Simulation summary

| formula | space group | case | lab value | functional | remark | result |
|---|---|---|---|---|---|---|
| hexagonal WO3 | P6/mmm | Pt substituting for W, 16.7% Pt | WO3 (hexagonal, P6/mmm): optical gap 3.17 eV (nanostructure, hydrothermal nanosheet film grown with 20% ethanol, UV-Vis Tauc plot) | CAM-B3LYP | doubtful: the run may have ended in a false, metastable or unconverged electronic or spin state | computed largest eigenvalue gap in the neighborhood of the Fermi level 0.819 eV; computed ε(lowest unoccupied) − ε(highest occupied) 0.000 eV; largest local spin magnetic moment μ_spin 0.670 μ_B |
| (111)-oriented L12 TiIr3 surface | - | slab thickness = 11.1 Å | - | DFT-PBEsol | - | density of states N(E) averaged over approximately E_F ± 0.2 eV 1.010 states/eV per atom |
| Ca2Zn7Ga | P-4m2 | Au_Zn defect (site 2 of 5), doped with 7.14% gold | - | DFT-PBEsol | - | density of states N(E) averaged over approximately E_F ± 0.4 eV 0.411 states/eV per atom |
| Nb3B2 | P4/mbm | S substituting for B, 1 in 12 | - | DFT-r2SCAN | - | density of states N(E) averaged over approximately E_F ± 0.4 eV 0.286 states/eV per atom |
| (11-20)-oriented magnesium zirconium trioxide surface | R-3 | slab thickness = 10.7 Å | - | DFT-HSE06 | - | average distance from each atom to its closest neighbor 2.009 angstrom; z_max − z_min of the slab's atomic positions 9.927 angstrom; min. internuclear distance 1.870 angstrom |
| (100)-oriented MoRu2Ni surface | Imm2 | slab thickness = 5.4 Å | - | r2SCAN+rVV10 | doubtful: it includes the strain energy of another functional's geometry | surface energy 3.2 J m⁻² |
| chalcopyrite cadmium tin diarsenide | - | Ag_Sn defect, site fraction 1/8 | - | MACE-MPA-0 (machine-learned potential) | - | substitution energy E_sub 1.1 eV |
| SrMgPdGe2 | I-4m2 | In_Pd defect, site fraction 1/5 | - | DFT-r2SCAN | - | substitution energy E_sub 0.5 eV |
| Sr2Au3Ga4Bi | C222 | Cd substituting for Au (5-fold site), 1 in 9 | - | DFT-PBEsol | - | substitution energy E_sub 1.0 eV |
| Ti5NbC2 | Pm | - | - | DFT-r2SCAN | - | average distance from Nb to its 2 nearest neighbors 2.175 angstrom; average distance from Ti to its 2 nearest neighbors 2.094 angstrom |
| (100)-oriented CdZn4S5 surface | Imm2 | slab thickness = 3.8 Å | - | r2SCAN+D3(BJ) | - | surface energy 0.6 J m⁻² |
| (101)-oriented Sc2HfIn3 surface | P4/mmm | slab thickness = 12.2 Å | - | rev-vdW-DF2 | doubtful: it includes the strain energy of another functional's geometry | surface energy 1.4 J m⁻² |
| Y4AsP2 | P21/m | neutral P vacancy, 28-atom cell | - | DFT-PBEsol | - | density of states N(E) averaged over approximately E_F ± 0.4 eV 0.671 states/eV per atom |
| In2GaAs2Sb | I-4m2 | - | - | DFT-HSE06 | doubtful: the gap is so narrow that the bands may be inverted | electron effective mass m* 0.02 m0 |
| Ta7Mo | Pmmm | neutral Ta-on-Mo antisite, 32-atom cell, Mo-rich | - | SevenNet-l3i5 (machine-learned potential) | - | formation energy 0.5 eV |
| InGa7Sb8 | Fmm2 | Al substituting for Ga (site 3 of 3), 14.3% Al | - | DFT-HSE06 | - | lattice parameter a 8.756 angstrom; unit cell dimension b 17.52 angstrom; lattice parameter c 12.39 angstrom; mean distance between the dopant and its 4 nearest neighbours 2.668 angstrom; volume change per atom 0.181 % |